Calculated properties

compound  system  functional  remark  unrelaxed removal energy of neutral F (all atoms fixed) [eV]
(100) face of silicon, 2×1 reconstructed and covered with one hydrogen per dimer atom, after 0.8 hydrogen atoms per square nanometer are swapped for fluorine  recoil ejection of F from the surface, T = 0 K, cell area A = 1.18 nm², outward recoil ⊥ surface, outermost F bound to 1 surface Si  HSE06 on r²SCAN geometries  the same calculation in r2SCAN missed its lab check on differences between elements' cohesive energies  5.72